DFT results

With r²SCAN+rVV10 with HSE06 band edges, we obtain for a Br-for-Se substitution in La4N2Se3 (No. 15) (Wyckoff site 8f, x = 0.12, y = 0.13, z = 0.54) an ε(+/0) − Ev of 2.35 eV and an Ec − ε(+/0) of 0.04 eV.
With r²SCAN+U, we obtain for the barium vanadium oxide Ba8V7O22 (No. 12) an energy above the convex hull of 0.0 meV per atom and a mass density of 5.42 g/cm3.